Calculated properties

Within GGA-PBEsol, Z-phase NbCrN (-0.8% biaxial strain in the (100) plane) is found to have a density of states within about 0.2 eV of the Fermi level of 0.382 states/eV per atom, an energy relative to the unstrained cell of 2.493 meV/atom and a mean in-plane stress, positive in tension of -4.479 GPa.

Within DFT-LDA, InSnSb (I4mm, No. 107) is found to have a density of states within about 0.2 eV of the Fermi level of 0.541 states/eV per atom and a mean Fermi velocity of 10.36 10⁵ m/s.

Within HSE, Y4Cu2ZnGa (R-3m, No. 166) is found to have a density of states within about 0.2 eV of the Fermi level of 0.515 states/eV per atom.

Within HSE, ordered Ta0.5Nb0.5Pd3 (P-6m2, No. 187) (+2% biaxial strain in the (11-20) plane) is found to have a density of states within about 0.2 eV of the Fermi level of 0.383 states/eV per atom.

Within SCAN+rVV10, Ta7Mo (R-3m, No. 166) (+2.4% uniaxial strain along [1-100]) is found to have a density of states within about 0.2 eV of the Fermi level of 1.155 states/eV per atom.

Within r²SCAN, Cu8Ga (I4/mmm, No. 139) is found to have a density of states within about 0.2 eV of the Fermi level of 0.310 states/eV per atom.

Within SCAN, WTi2Se6 (P-31m, No. 162) is found to have a density of states within about 0.2 eV of the Fermi level of 0.203 states/eV per atom, a spin polarisation near the Fermi level of 79.05 % and a largest spin moment on one atom of 1.551 μB.

Pd5PbP (P4/mmm, No. 123) was studied in GGA-PBEsol, where its density of states within about 0.2 eV of the Fermi level equals 0.407 states/eV per atom.